DFT results

When ScAlBN3 in Cmcm, #63 (in the GaAlBN3 lattice) is calculated with rev-vdW-DF2, the CBM effective mass is 0.64 m₀. We ran PBE0 on K2Ge2Se5 in P21/m (remark: doubtful: the k-points may have missed a band edge, or a crossing of bands) and found that its theoretical band gap is 3.54 eV. We ran PBEsol on Pd3Co3GeSi2 in P-6 and found that its ΔH_f is -0.47 eV atom⁻¹. We ran LDA on YAl2N3 in P-3m1, #164 and found that its min. optical phonon freq. at Γ (imag. as negative) is 139.6 1/cm. When CeO2 in I41/amd, #141 is calculated with PBE, the total energy relative to the CaF₂-type structure is 168.8 meV/atom. When Y2InAl2N5 in R3m, #160 is calculated with MACE-MPA-0+D3(BJ) (machine-learned potential), the bulk elastic modulus is 191 GPa. We ran PBEsol on a 2D slab of CaI2 and found that its ΔH_f is -1.82 eV atom⁻¹. When WMoO6 in P4mm, #99 is calculated with PET-OMAD-S (machine-learned potential), the cell volume per atom is 13.9 A^3/atom. We ran LDA on simple cubic Ge and found that its bulk elastic modulus is 78 GPa. When Ge (diamond, Fd-3m) is measured, the bulk modulus is 75 GPa (300 K). We ran HSE06@PBE on GeSi3O8 in C2, #5 and found that its theoretical E_g^dir is 6.401 eV. When VFeBi in F-43m is calculated with PET-OMat-S (machine-learned potential), the isotropic shear modulus μ (Hill approximation) is 25.42 GPa, the modulus of elasticity (Hill average) is 72.02 GPa, the elastic stiffness constant C11 is 239.1 GPa, the elastic stiffness constant C12 is 96.62 GPa, the elastic stiffness constant C44 is 10.55 GPa and the Poisson's ratio ν_H in the Hill approximation is 0.417. When PbCdSSe in R3m, #160 (pressure: 1 GPa) is calculated with PBEsol (remark: without LO-TO splitting), the highest Γ-point phonon frequency is 208 1/cm. When ReTiMo2Te8 in Pmm2, #25 ([100]–[010] shear strain: +3.38%) is calculated with PBEsol, the density of electronic states g(E) within roughly 0.4 eV on either side of the Fermi level is 0.584 states/eV per atom. When Hg2SnS3 in P-3m1 is calculated with WC, the cell volume per atom is 21.3 A^3/atom. We ran WC on MgGeAs2 in I-42d, #122 and found that its elastic stiffness constant C13 is 45.61 GPa, its elastic stiffness constant C33 is 64.99 GPa, its elastic stiffness constant C44 is 34.53 GPa, its Poisson's ratio ν_H in the Hill approximation is 0.310, its polycrystalline longitudinal sound velocity is 4.614 km s⁻¹ and its speed of sound (shear waves, polycrystal) is 2.420 km s⁻¹. When LaScGa2O6 in P4/mmm (on the lattice of LaYGa2O6) is calculated with PBE (remark: doubtful), the directionally averaged hole effective mass (harmonic mean) is 0.993 m₀. When Al2Ga2SiO8 in C2/m, #12 ([100] axis strained uniaxially by +1.6%) is calculated with PBEsol, the maximum first-shell Al–neighbour separation r_max is 2.017 angstrom and the mean ε_trans is -0.387 %. When Y2ScBiO6 in R3, #146 is calculated with PBE, the cell volume per atom is 14.6 A^3/atom. We ran r2SCAN on LiCoMnF6 in P321, #150 and found that its magnetic moment is 0.11 μB per atom. We ran PBE+D3(BJ) on Sb2STe2 in R3m, #160 (biaxial ε_∥ = +1%, (0001) plane) and found that its perpendicular strain ε_⊥ along the (0001) normal is -1.128 %. We ran PBE on Ni4Ge8Si in I41/a, #88 and found that its largest atomic spin magnetic moment is 0.000 μ_B. We ran PBEsol on Cd3MgSn2O8 in Pm, #6 ((100) biaxial strain, ε_∥ = +2%, ε_⊥ = 0) and found that its CBM effective mass is 0.16 m₀. When FeCo3PdNi3 in P-4m2, #115 (+2.4% strain along [001], no Poisson relaxation) is calculated with PBEsol, the mean nearest-neighbour (NN) spacing is 2.485 angstrom, the distance from cobalt to the closest atom in its first coordination shell is 2.475 angstrom and the maximum first-shell Co–neighbour separation r_max is 2.581 angstrom. When HfZrS2Se2 in P1, #1 (P1 atomic arrangement with 67% mixed pairs) is calculated with r2SCAN, the D_calc is 4.228 g/cm3 and the mean nearest-neighbour (NN) spacing is 2.431 angstrom.